{"formula": "IrAsTe", "sg": "P2_13, cubic", "xc": "DFT-LDA", "ΔHf [eV per atom]": -0.47}
{"formula": "Ti3Mo2Cu", "sg": "P4/mmm, tetragonal", "xc": "r²SCAN", "ΔHf [eV per atom]": -0.10}
{"formula": "Sr2MgCrO6", "sg": "I4/m", "xc": "GGA-PBEsol", "ΔHf [eV per atom]": -2.49}
{"formula": "Ga4AlN2As3", "sg": "R3m", "xc": "GGA-PBEsol", "ΔHf [eV per atom]": -0.15}
{"formula": "Ru2RhAl3", "sg": "P4/mmm, tetragonal", "xc": "GGA-PBEsol", "ΔHf [eV per atom]": -0.80}
{"formula": "Y2PdTe", "sg": "R-3m, rhombohedral", "xc": "DFT-LDA", "remark": "doubtful: it includes the strain energy of another functional's geometry", "ΔHf [eV per atom]": -1.06}
{"formula": "YSc3Al4Ge4", "sg": "Cm, monoclinic", "xc": "N12", "ΔHf [eV per atom]": -0.68}
{"formula": "CaYSe2", "sg": "P4/mmm", "xc": "revTPSS", "ΔHf [eV per atom]": -2.02}
{"formula": "Ti2Ge", "sg": "P4/nmm, tetragonal", "xc": "HSE", "ΔHf [eV per atom]": -0.63}
{"formula": "ordered GaAs0.8Sb0.2", "sg": "R3m, rhombohedral", "xc": "r²SCAN", "ΔHf [eV per atom]": -0.39}
{"formula": "SrSn2", "sg": "Pnma, orthorhombic", "xc": "GGA-PBEsol", "ΔHf [eV per atom]": -0.54}
{"formula": "BaAlGaTe4", "sg": "P-42m", "xc": "GGA-PBEsol", "ΔHf [eV per atom]": -0.81}
{"formula": "Co4Si3Ge5", "sg": "P-43m", "xc": "HSE", "remark": "doubtful: it includes the strain energy of another functional's geometry", "ΔHf [eV per atom]": -0.06}
{"formula": "Ba2AuP", "sg": "R3m, rhombohedral", "xc": "r²SCAN", "ΔHf [eV per atom]": -1.03}
{"formula": "Mo4Cu", "sg": "I4/m", "xc": "HSE", "remark": "doubtful: it includes the strain energy of another functional's geometry", "ΔHf [eV per atom]": 0.31}
{"formula": "Lu2Si2Se7", "sg": "C2/m", "xc": "GGA-PBEsol", "ΔHf [eV per atom]": -0.83}
{"formula": "Au2Pd2SnSb", "sg": "I4mm", "xc": "LAK", "remark": "doubtful: it includes the strain energy of another functional's geometry", "ΔHf [eV per atom]": -0.15}
{"formula": "CaMg3Se4", "sg": "Pm-3m, cubic", "xc": "PET-OMAD-S (machine-learned potential)", "ΔHf [eV per atom]": -1.42}
{"formula": "ScAgS2", "sg": "P3m1, trigonal", "xc": "GGA-PBEsol", "ΔHf [eV per atom]": -1.26}
{"formula": "CaSr3S4", "sg": "P4/mmm", "xc": "PET-OMAD-S (machine-learned potential)", "ΔHf [eV per atom]": -2.20}
{"formula": "alpha-PtO2", "sg": "P-3m1", "xc": "DFT-LDA", "ΔHf [eV per atom]": -0.81, "experimental value": "PtO2 (phase not stated): formation enthalpy = -133.3 kJ/mol"}
{"formula": "Sc3TlIn2Te6", "sg": "C2/m", "xc": "PET-OMat-S (machine-learned potential)", "ΔHf [eV per atom]": -0.89}
{"formula": "ZrNi4Cu", "sg": "F-43m, cubic", "xc": "HSE", "remark": "doubtful: it includes the strain energy of another functional's geometry", "ΔHf [eV per atom]": -0.28}
{"formula": "Ga5Al3As8", "sg": "R3m", "xc": "r²SCAN", "ΔHf [eV per atom]": -0.52}